{"formula": "substitutional Ti on the In site near the amorphous Al2O3/bixbyite In2O3(001) interface", "case": "3.7 Å into the bixbyite In2O3 from interface 1", "xc": "TASK", "remark": "one site in one model; shallow levels aren't counted", "stable charge state across the band gap of bixbyite In2O3 [e]": 1}